{"compound": "Mn2VTe5", "space_group": "C2/m", "method": "r²SCAN+rVV10", "maximum local magnetic moment [μ_B]": 3.89, "magnetization [T]": 0.52, "magnitude of the spin polarization at the Fermi level [%]": 83, "energy by which FM order is favored over the best competing order [meV per magnetic atom]": 35}
{"compound": "cobalt hafnium tin oxide (Co2HfSnO6)", "space_group": "Pmn21, orthorhombic", "method": "r²SCAN+U+rVV10", "maximum local magnetic moment [μ_B]": 2.49, "magnetization [T]": 0.00, "energy by which FM order is favored over the best competing order [meV per magnetic atom]": -49}
{"compound": "platinum gold chromium oxide (PtAu2CrO6)", "space_group": "P2/m, monoclinic", "method": "r²SCAN+U", "remark": "the magnetic order is undecided", "maximum local magnetic moment [μ_B]": 2.21, "magnetization [T]": 0.23, "magnitude of the spin polarization at the Fermi level [%]": 69, "energy by which FM order is favored over the best competing order [meV per magnetic atom]": 0.0}
{"compound": "titanium zinc silicide (Ti2Zn3Si)", "space_group": "P-1, triclinic", "method": "DFT-r2SCAN", "remark": "the magnetic order is undecided", "maximum local magnetic moment [μ_B]": 1.09, "magnetization [T]": 0.17, "magnitude of the spin polarization at the Fermi level [%]": 8, "energy by which FM order is favored over the best competing order [meV per magnetic atom]": 0.0}
{"compound": "iron ruthenium phosphide (FeRuP3)", "space_group": "Pmn21, orthorhombic", "method": "r²SCAN+rVV10", "maximum local magnetic moment [μ_B]": 1.13, "magnetization [T]": 0.00, "magnitude of the spin polarization at the Fermi level [%]": 22, "energy by which FM order is favored over the best competing order [meV per magnetic atom]": -66}
{"compound": "intermetallic WFeBi2", "space_group": "P3, trigonal", "method": "r²SCAN+rVV10", "maximum local magnetic moment [μ_B]": 3.13, "magnitude of the spin polarization at the Fermi level [%]": 21}
{"compound": "SrFe4Si2P2", "space_group": "P4/mmm, tetragonal", "method": "DFT-r2SCAN", "maximum local magnetic moment [μ_B]": 2.61, "magnetization [T]": 0.00, "magnitude of the spin polarization at the Fermi level [%]": 0.00, "energy by which FM order is favored over the best competing order [meV per magnetic atom]": -132}
{"compound": "Mg12Cd2Zn4Ni3O21", "space_group": "P-3m1, trigonal", "method": "r²SCAN+U", "remark": "the magnetic order is undecided", "maximum local magnetic moment [μ_B]": 1.70, "magnetization [T]": 0.17, "energy by which FM order is favored over the best competing order [meV per magnetic atom]": 0.0}
{"compound": "SrCoMoN3", "space_group": "P21/c", "method": "DFT-r2SCAN", "maximum local magnetic moment [μ_B]": 2.07, "magnetization [T]": 0.00, "energy by which FM order is favored over the best competing order [meV per magnetic atom]": -77}
{"compound": "LaCoGe", "space_group": "P4/nmm", "method": "DFT-r2SCAN", "maximum local magnetic moment [μ_B]": 1.48, "magnetization [T]": 0.00, "magnitude of the spin polarization at the Fermi level [%]": 0.00}
{"compound": "intermetallic HfMo2Mn", "space_group": "P3m1, trigonal", "method": "DFT-r2SCAN", "maximum local magnetic moment [μ_B]": 3.97, "magnetization [T]": 0.21, "magnitude of the spin polarization at the Fermi level [%]": 5, "energy by which FM order is favored over the best competing order [meV per magnetic atom]": -99}
{"compound": "V2SiO4", "space_group": "Fd-3m, cubic", "method": "r²SCAN+U", "maximum local magnetic moment [μ_B]": 2.14, "magnetization [T]": 0.00, "energy by which FM order is favored over the best competing order [meV per magnetic atom]": -350}
{"compound": "iron aluminum antimonide (Fe2AlSb)", "space_group": "P-6m2, hexagonal", "method": "r²SCAN+rVV10", "maximum local magnetic moment [μ_B]": 2.41, "magnetization [T]": 0.00, "magnitude of the spin polarization at the Fermi level [%]": 0.00, "energy by which FM order is favored over the best competing order [meV per magnetic atom]": -9}
{"compound": "hafnium nickel nitride (HfNi2N)", "space_group": "I4/mmm, tetragonal", "method": "DFT-r2SCAN", "maximum local magnetic moment [μ_B]": 0.55, "magnetization [T]": 0.00, "magnitude of the spin polarization at the Fermi level [%]": 0.00, "energy by which FM order is favored over the best competing order [meV per magnetic atom]": -12}
{"compound": "Ba2CaMnSe4", "space_group": "P21/m", "method": "DFT-r2SCAN", "maximum local magnetic moment [μ_B]": 4.18, "magnetization [T]": 0.00, "energy by which FM order is favored over the best competing order [meV per magnetic atom]": -48}
{"compound": "HfTiF6", "space_group": "Fm-3m", "method": "r²SCAN+U", "maximum local magnetic moment [μ_B]": 1.41, "magnetization [T]": 0.00, "energy by which FM order is favored over the best competing order [meV per magnetic atom]": -1.6}
{"compound": "yttrium nickel cobalt oxide (YNiCoO4)", "space_group": "P21/c, monoclinic", "method": "r²SCAN+U", "maximum local magnetic moment [μ_B]": 1.65, "magnetization [T]": 0.00, "energy by which FM order is favored over the best competing order [meV per magnetic atom]": -17}
{"compound": "indium ruthenium oxide (In2RuO6)", "space_group": "P321, trigonal", "method": "DFT-r2SCAN", "maximum local magnetic moment [μ_B]": 1.15, "magnetization [T]": 0.21, "magnitude of the spin polarization at the Fermi level [%]": 100, "energy by which FM order is favored over the best competing order [meV per magnetic atom]": 29}
{"compound": "CrO(OH) (chromium oxyhydroxide)", "space_group": "Pmn21, orthorhombic", "method": "r²SCAN+U", "maximum local magnetic moment [μ_B]": 2.41, "magnetization [T]": 0.00, "energy by which FM order is favored over the best competing order [meV per magnetic atom]": -3}
{"compound": "copper cobalt scandium oxide (Cu2CoScO5)", "space_group": "Pc, monoclinic", "method": "r²SCAN+U", "maximum local magnetic moment [μ_B]": 2.55, "magnetization [T]": 0.00, "energy by which FM order is favored over the best competing order [meV per magnetic atom]": -6}
{"compound": "GeV2S7", "space_group": "P1, triclinic", "method": "r²SCAN+rVV10", "maximum local magnetic moment [μ_B]": 1.33, "magnetization [T]": 0.00, "energy by which FM order is favored over the best competing order [meV per magnetic atom]": -5}
{"compound": "lutetium ruthenium oxide (Lu2RuO6)", "space_group": "P321, trigonal", "method": "DFT-r2SCAN", "maximum local magnetic moment [μ_B]": 1.30, "magnetization [T]": 0.20, "magnitude of the spin polarization at the Fermi level [%]": 100, "energy by which FM order is favored over the best competing order [meV per magnetic atom]": 17}
{"compound": "CuInO(AsO4)", "space_group": "Pnma", "method": "r²SCAN+rVV10", "maximum local magnetic moment [μ_B]": 0.66, "magnetization [T]": 0.00, "energy by which FM order is favored over the best competing order [meV per magnetic atom]": -7}
{"compound": "Cr6Co3NiSi2C2", "space_group": "R-3m, rhombohedral", "method": "DFT-r2SCAN", "maximum local magnetic moment [μ_B]": 1.76, "magnetization [T]": 0.00, "magnitude of the spin polarization at the Fermi level [%]": 0.00, "energy by which FM order is favored over the best competing order [meV per magnetic atom]": -46}
{"compound": "Cu3Cd2Mn3Tc8O24", "space_group": "Pm-3, cubic", "method": "r²SCAN+U", "remark": "the magnetic order is undecided", "maximum local magnetic moment [μ_B]": 4.07, "magnetization [T]": 0.16, "energy by which FM order is favored over the best competing order [meV per magnetic atom]": -169}
{"compound": "Mg2NiTi5N8", "space_group": "C2/m", "method": "DFT-r2SCAN", "remark": "the magnetic order is undecided", "maximum local magnetic moment [μ_B]": 0.74, "magnetization [T]": 0.05, "magnitude of the spin polarization at the Fermi level [%]": 7, "energy by which FM order is favored over the best competing order [meV per magnetic atom]": 0.0}
{"compound": "BiCoGeO5", "space_group": "Pbam", "method": "r²SCAN+U+rVV10", "maximum local magnetic moment [μ_B]": 1.87, "magnetization [T]": 0.00, "energy by which FM order is favored over the best competing order [meV per magnetic atom]": -5}
{"compound": "strontium iridium oxide (SrIr2O5)", "space_group": "P-1, triclinic", "method": "r²SCAN+rVV10", "maximum local magnetic moment [μ_B]": 0.49, "magnetization [T]": 0.00, "energy by which FM order is favored over the best competing order [meV per magnetic atom]": -10}
{"compound": "molybdenum cobalt arsenide (Mo2CoAs3)", "space_group": "Pnma, orthorhombic", "method": "r²SCAN+rVV10", "maximum local magnetic moment [μ_B]": 0.85, "magnetization [T]": 0.00, "magnitude of the spin polarization at the Fermi level [%]": 0.00, "energy by which FM order is favored over the best competing order [meV per magnetic atom]": -8}
{"compound": "KBaLaTi2ReO9", "space_group": "P3m1, trigonal", "method": "DFT-HSE06", "maximum local magnetic moment [μ_B]": 1.30, "magnetization [T]": 0.00, "energy by which FM order is favored over the best competing order [meV per magnetic atom]": -98}
{"compound": "sodium barium nickel oxide (Na2Ba12Ni7O27)", "space_group": "P321, trigonal", "method": "DFT-r2SCAN", "remark": "the magnetic order is undecided", "maximum local magnetic moment [μ_B]": 1.87, "magnetization [T]": 0.07, "magnitude of the spin polarization at the Fermi level [%]": 91, "energy by which FM order is favored over the best competing order [meV per magnetic atom]": 3}
{"compound": "titanium vanadium ruthenium germanide (TiVRu4Ge2)", "space_group": "R-3m, rhombohedral", "method": "DFT-r2SCAN", "maximum local magnetic moment [μ_B]": 1.00, "magnetization [T]": 0.00, "magnitude of the spin polarization at the Fermi level [%]": 0.00, "energy by which FM order is favored over the best competing order [meV per magnetic atom]": -7}